Calculated properties

When CdNi3S2Sn [No. 166] is calculated with r2SCAN, the ρ_calc is 7.00 g/cm³, the E_compound − E_competing phases is 34 meV atom⁻¹, the cohesive energy is 3.89 eV/atom and the Fermi-level density of states is 0.41 per eV per atom.
We ran at 0 K, r2SCAN on stibiotantalite (O4SbTa) and found that its maximum clamped Pockels coefficient r^S is 20.26 pm/V, its clamped n³r along the optimal direction is 264.1 pm/V and its highest ratio of constant-strain n³r to relative permittivity along the field is 2.61 pm/V.
When BeCoF6 [No. 148] is calculated with r2SCAN, the magnetization M is 0.0 Bohr magnetons per atom.
When As3IrOsSn [No. 6] (element: Sn) is calculated with a learned potential, harmonic, on a structure that the potential relaxed and DFT didn't, the minimum optical mode frequency at Γ from a machine-learning force field (MLFF, imaginary modes negative) is 92 1/cm, the MLIP highest zone-center phonon frequency without the non-analytical correction is 297 1/cm, the lowest vibrational wavenumber among modes that double the unit cell (machine-learned force field, negative when imaginary) is 60 1/cm, the imaginary soft-mode frequency from an ML potential (most negative value, 0 if none) is 0 1/cm, the MLIP maximum phonon frequency is 297 1/cm and the mean phonon frequency ⟨ω⟩ (MLIP) is 180 1/cm.